a-GaZnO (Ga:Zn = 1:2), H atom (neighbours Ga at 1.54 Å (which has 3 O); nearest O at 2.71 and 2.90 Å) at an O vacancy holding one H (charge +1; as H on metal; the missing O was bonded to 2 Ga and 2 Zn; nearest metals Ga at 1.7 Å, Zn at 2.5 Å, Zn at 2.7 Å, Zn at 3.4 Å and Ga at 3.6 Å) | r²SCAN (remark: such values missed their lab check, which had only other elements; a learned potential made the glass; includes a lasting rearrangement of the glass) | electric quadrupole coupling constant C_Q of the ²H nucleus: 0.083 MHz | quadrupole asymmetry parameter η: 0.05
unmodified molybdenum (110), ordered monolayer of the carboxylic acid C5H10O2 (R-COOH → RCOO* + ½ H2, R = butyl) | BEEF-vdW on rev-vdW-DF2 geometries (remark: not checked against measurements; a small difference, which magnifies errors; at one density or more, a carboxylate has bent over, and binds through its carbon too) | grafting energy per additional molecule between grafting densities of 3.58 and 4.09 nm⁻² (negative = favourable): -1.3 eV | grafting energy per additional molecule between grafting densities of 4.09 and 4.77 nm⁻² (negative = favourable): -1.6 eV
Y-doped layered hexagonal Ga0.75Sc0.25N (8.33% of cation sites, layers held flat), fully relaxed, single Ga32Sc12Y4N48 SQS | LDA (remark: not checked against measurements) | relative energy with respect to the wurtzite phase: 200.9 meV per formula unit
c-indium oxide, iron at the indium position, charge +1, spin 2, on the In site with 6 O at a mean 2.19 Å, about C2 symmetry, nucleus: O with 3 In at 2.14 to 2.22 Å and 1 Fe at 2.15 Å, 2.15 Å from the atom with the most spin, mean of 2 alike | HSE06 | isotropic part of the ¹⁷O hyperfine tensor: -15.0 MHz | ¹⁷O axial hyperfine parameter b with A∥ = a + 2b: -4.87 MHz | ¹⁷O nuclear quadrupole coupling e²Qq/h: 2.05 MHz | η: 0.47 | Voronoi spin population of the atom: 0.128 electrons | site-projected net spin of s character (PAW sphere): 0.008 electrons